Simulation summary

We ran r2SCAN on a Zn atom (bonded to 4 O; 3.60 Å from the defect) at an O vacancy holding one H (charge -1; as H on metal; the missing O was bonded to 4 Zn; nearest metals Zn at 1.1 Å, Zn at 1.6 Å, Zn at 2.2 Å, Zn at 3.2 Å and Zn at 3.3 Å) in amorphous In-Ga-Zn-O (In:Ga:Zn = 1:1:4) (remark: not checked against measurements; a learned potential made the glass; metals trap two of the electrons, and in HSE06 such forms are almost never as stable as charge +1; includes a lasting rearrangement of the glass; without the cell's charged background, about 0.2 eV higher per unit of positive charge; with the core hole its sign may differ) and found that its initial-state Zn 1s core-level shift (CLS) from the mean Zn binding energy in the defect-free film is 0.59 eV and its Zn 1s binding energy shift without final-state effects, relative to the same atom in the absence of the defect is 0.48 eV. We ran a collision-limit estimate on CCSD(T)//PBE0-D3(BJ) with Lindemann falloff on the gas-phase reaction Al(CH3CH(CH2)CH3)2Cp → Al(CH3CH(CH2)CH3)Cp + CH3CH(CH2)CH3 (remark: not checked against measurements) and found that its log10(k_max / s⁻¹) at 300 °C in 100 Pa N2, with k_max an upper bound on the rate constant is -7.6. We ran r2SCAN on AlN (wurtzite), Ca content 8.33% and Hf content 8.33% of cation sites ((0001) film at -3% biaxial strain, one quasi-random Al40Ca4Hf4N48 cell) (remark: the same calculation in r2SCAN+rVV10 missed its lab check) and found that its k_t² is 3.0 %. We ran RPBE//rev-vdW-DF2 on the reaction CH2CHCH2* → CH2CHCH* + H* on Ni/Si-terminated NiSi(111) (remark: the barrier may be too low, as DFT didn't follow the whole path) and found that its activation energy from the adsorbed reactant is 1.39 eV. When the oxidation of the Ge–Si bond in the SiGe cluster model GeH2(SiH3)-SiH3 by HO2⁻ in water (2 further explicit waters, etchant at 1 mol/L, multistep oxidation) is calculated with ωB97M-V/C-PCM//B3LYP-D4 (remark: this method missed its lab check; the vibrations don't confirm a saddle), the relative Gibbs energy of TS1 (Si-O formation, 25 °C, separated reactants taken as zero) is 30.3 kJ mol⁻¹. When Rh(C2H5)Cl2 adsorbed on the Rh (111) facet is calculated with rev-vdW-DF2 (remark: this method missed its lab check), the formation energy w.r.t. Rh(s) + CH4(g) + HCl(g) + H2(g) is -0.27 eV. When the aqueous conversion of [Mg(C2H6O7P2)(H2O)4] (octahedral, singlet, ligand bound by 2 phosphoryl O, protonated at alcohol O and phosphoryl O ×2) to [Mg(C2H6O7P2)(H2O)3] (octahedral, singlet, ligand bound by 1 alcohol OH and 2 phosphoryl O, protonated at coordinated alcohol O and phosphoryl O ×2) (balanced by liquid water; ligand, in any protonation state: 1-hydroxyethane-1,1-diphosphonate) is calculated with ωB97M-V/SMD//B3LYP-D4 with no outer waters (remark: not checked against measurements), the standard free energy change ΔG° at 25 °C is 5.9 kJ mol⁻¹. When the reaction In(CH3)2* → InCH3* + CH3* (decomposition of an adsorbed fragment; the group's CH3 moves to a surface Ga atom that is three or more bonds from its site, and its In atom bonds to a surface N atom that is two bonds from its site) at two bonded surface atoms (Ga-H and N-In(CH3)2) on GaN (10-10) surface, otherwise clean (1.32 nm² cell) is calculated with transition-state theory on rev-vdW-DF2//r²SCAN+rVV10 (remark: r2SCAN+rVV10 missed its lab check on barriers; the surface rearranged as it relaxed), the log10(k/s⁻¹) at 700 °C is 11.4, the log10(k/s⁻¹) at 900 °C is 11.5 and the log10(k/s⁻¹) at 1100 °C is 11.6. When outward diffusion of N at the Ru(10-10) surface (1.4 N atoms/nm², from its most stable site 2.15 to 4.3 Å deep to that up to 2.15 Å deep) is calculated with r²SCAN+rVV10 + harmonic transition-state theory on rescaled rev-vdW-DF2 geometries and vibrations, the log₁₀(k/s⁻¹) at 200 °C is -1.1, the log₁₀(k/s⁻¹) at 300 °C is 1.3 and the log₁₀(k/s⁻¹) at 400 °C is 3.0. We ran HSE06 on r²SCAN geometries on an In atom (neighbours O at 2.05, 2.06, 2.07 and 2.10 Å; nearest metal Ga at 3.16 Å; 2.16 Å from the defect) at an O vacancy (charge +1; the missing O was bonded to 2 In and 2 Zn; nearest metals In at 2.0 Å, Zn at 2.1 Å, In at 2.2 Å, Zn at 2.6 Å and Ga at 3.6 Å) in amorphous In-Ga-Zn-O (In:Ga:Zn = 5:1:6) (remark: not checked against measurements; a learned potential made the glass; this method's Ga and In couplings were 30 to 70% too small in two measured radicals; the isotropic part lacks core polarization; this form is never the stable one in HSE06) and found that its isotropic hyperfine constant A_iso of ¹¹⁵In is 266 MHz, its ¹¹⁵In hyperfine coupling tensor principal component (smallest in magnitude) is 255 MHz, its ¹¹⁵In HFCC (intermediate-magnitude principal component) is 256 MHz and its ¹¹⁵In HFCC (largest-magnitude principal component) is 286 MHz. We ran RPBE//rev-vdW-DF2 on the reaction Hdmap* → dmap* + H* on Al-terminated θ-CuAl2(001) (Hdmap: 1-dimethylamino-2-propanol, dmap: 1-dimethylamino-2-propoxide) (remark: not checked against measurements) and found that its ΔE of reaction with adsorbates at infinite separation is -1.08 eV. When the reaction of HCl with InCl2(H2O)–SbH2 (model compound for InSb) that cleaves the In–Sb linkage in aqueous solution (3 further explicit waters, etchant at 1 mol/L, its parts already together, a path on which the metal first binds the new group) is calculated with ωB97M-V/SMD//B3LYP-D4 (remark: this method missed its lab check; includes the metal's uptake of water; the metal may hold too few waters), the Eel(product complex) − Eel(separated reactants) is -49.5 kJ mol⁻¹. When the band of the bend of SiH bonded to three Si (mixed with the rock of BH2 bonded to Si; 7 modes per cell) at the reacting site after the step BH3(g) → BH2* + H* (at two bonded surface atoms (bare Si and bare Si)) on otherwise H-terminated Si(110) (1.3 nm² cell) is calculated with rev-vdW-DF2 (remark: not checked against measurements; the product may have lower forms), the per-cell infrared absorption intensity for light polarized normal to the surface is 2.8 km/mol. We ran r2SCAN on Na impurity in NiAl (Pm-3m, no. 221) (rich limits set by the pure elements or spontaneous vacancies, ignoring other compounds) (remark: this method missed its lab check; this route is in doubt) and found that its equilibrium activation energy for diffusion by the Ni vacancy mechanism, relative to its most stable site (Ni-rich limit) is 5.50 eV, its activation energy for Al-vacancy-mediated diffusion at equilibrium under Ni-rich conditions, referenced to the most stable site is 2.93 eV, its activation energy for Ni-vacancy-mediated diffusion at equilibrium under Al-rich conditions, referenced to the most stable site is 2.78 eV and its equilibrium activation energy for diffusion by the Al vacancy mechanism, relative to its most stable site (Al-rich limit) is 4.44 eV. We ran transition-state theory on PBEsol with r²SCAN+rVV10's prefactor on an Cu adatom on Cu(110) (remark: the same calculation in r2SCAN+rVV10 missed its lab check on barriers) and found that its adatom hop rate per path along the easy diffusion direction at 25 °C is 7.9e+06 s⁻¹, its adatom hop rate per path along the easy diffusion direction at 100 °C is 1e+08 s⁻¹, its adatom hop rate per path along the easy diffusion direction at 250 °C is 1.8e+09 s⁻¹ and its adatom hop rate per path along the easy diffusion direction at 400 °C is 9e+09 s⁻¹. We ran RPBE on the Si vacancy on the Si/Ta-terminated (11-20) surface of C40 TaSi2 (ideal cut, lowest-energy termination) (remark: the same calculation in r2SCAN missed its lab check on pure metals' adatoms; its lowest form is Si vacancy plus Si on Ta's site plus Ta on Si's site; this ideal face wouldn't be stable in equilibrium) and found that its Em (∥ [001]) is 1.73 eV, its sum of formation and migration energies for diffusion along [001], stoichiometric composition at 300 °C is 2.98 eV, its migration energy barrier Em along [001] with respect to the path's lowest metastable configuration is 1.55 eV, its migration barrier across [001] is 1.41 eV, its Arrhenius activation energy for diffusion (formation + migration) at right angles to [001], stoichiometric material at 300 °C is 2.67 eV and its migration energy barrier Em across [001] with respect to the path's lowest metastable configuration is 1.23 eV. When Al(Me-amd)Cl2 adsorbed on Al-terminated RuAl(100) (Me-amd: N,N'-dimethylacetamidinate) is calculated with RPBE//rev-vdW-DF2 (remark: the same calculation in rev-vdW-DF2 missed its lab check), the surface binding energy of the adsorbate, Eb (negative if bound) is -0.85 eV and the ΔEf (vs. Al(s), CH4(g), NH3(g), HCl(g), H2(g)) is 1.16 eV. When the aqueous cleavage of the Ga-O bond of Ga(OH)2(H2O)-OIn(OH)2(H2O) (a cluster model of an oxide of In, Ga, Zn or Sn, such as IGZO or ITO) by oxalic acid (3 further explicit waters, etchant at 1 mol/L, a path on which the metal first binds the new group) is calculated with r²SCAN-D4/SMD//B3LYP-D4 (remark: this method missed its lab check; the metal has fewer neighbors than in many solids, so may react far more easily than its film; the metal may hold too few waters; ωB97M-V's barriers on metals are below measured ones; forms with a further bridge, which can be much lower, were left out), the free energy of activation ΔG_act (25 °C, max. rise from reactants or any prior minimum) is 46.1 kJ mol⁻¹ and the log10 of the Eyring rate constant per bond (s⁻¹) at 25 °C and 1 M etchant is 4.7. When a 6-atom Sb cluster on monolayer MoS2 (lowest form found, unreacted with the surface) is calculated with HSE06+D3(BJ)//r²SCAN+rVV10 (remark: the same calculation in r2SCAN+rVV10 missed its lab check), the energy gain per atom on clustering of isolated adatoms (positive if clustering is favourable) is 2.06 eV, the cohesive energy per atom of the adsorbed cluster, including its bonding to the surface, vs. free atoms (positive = bound) is 2.55 eV and the fragmentation energy into adsorbed clusters of 4 and 2 atoms is 1.51 eV. We ran LAK on r²SCAN geometries on an In atom (bonded to 5 O; 3.14 Å from the defect) at an O vacancy holding one H (charge -1; as H on metal; the missing O was bonded to 1 In, 1 Ga and 1 Zn; nearest metals In at 2.2 Å, In at 2.6 Å, Ga at 3.3 Å, Zn at 3.6 Å and Ga at 3.8 Å) in amorphous In-Ga-Zn-O (In:Ga:Zn = 2:1:1) (remark: such values missed their lab check, which had only other elements; a learned potential made the glass; it may ionize in a larger cell; metals trap two of the electrons, and in HSE06 such forms are almost never as stable as charge +1; includes a lasting rearrangement of the glass) and found that its ¹¹⁵In quadrupole coupling C_Q (eQV_zz/h) is 302 MHz. We ran HSE06 on the O(i)-H(i) complex in quartz (SiO2) (P3_221, no. 154) (charge 0, spin 1/2, about C1 symmetry, nucleus: O with 1 H at 0.98 Å and 1 Si at 1.95 Å, part of the defect and with the most spin) and found that its principal component of A(¹⁷O) with the smallest absolute value is 72.2 MHz, its ¹⁷O principal hyperfine coupling constant (middle by magnitude) is 73.4 MHz, its largest-magnitude principal value of the ¹⁷O hyperfine tensor is -289 MHz and its core-polarization contribution to the ¹⁷O isotropic hyperfine coupling constant is 102 MHz. When gaseous Ni(EtCp) (name: (ethylcyclopentadienyl)nickel) is calculated with binary-encounter-Bethe (BEB) theory on Hartree-Fock orbitals with an ωB97M-V threshold (remark: not checked against measurements; Hartree-Fock's electronic state may differ from DFT's), the total electron impact ionisation cross-section at 8 eV is 0.380 Å², the total electron impact ionisation cross-section at 10 eV is 1.27 Å², the total electron impact ionisation cross-section at 12 eV is 2.11 Å², the total electron impact ionisation cross-section at 15 eV is 3.71 Å², the total electron impact ionisation cross-section at 20 eV is 7.20 Å² and the total electron impact ionisation cross-section at 30 eV is 12.6 Å². When P42/nmc-phase Hf0.5Zr0.5O2 whose cation sites are 3.12% Ba and whose O sites are 1.56% vacant, the vacancies compensating the dopant (clamped to the polar phase's (111) plane at +3% biaxial strain, in its own lowest orientation, one quasi-random Zr16Hf15BaO63 cell) is calculated with r²SCAN+rVV10 (remark: not checked against measurements; the tetragonal cell is distorted, and is tetragonal only on average), the direction-averaged optical permittivity is 4.86. We ran r²SCAN+rVV10 with HSE06 band edges on interstitial Mg in alpha-GeSe (Pnma) (in the growth that favours it most, with chemical potentials relative to the elements of -2.57 eV for Mg) (remark: a lower state may be missing; not checked against measurements) and found that its E_form at the VBM (q = +2) is 1.34 eV and its E_form at the VBM (q = +1) is 2.20 eV.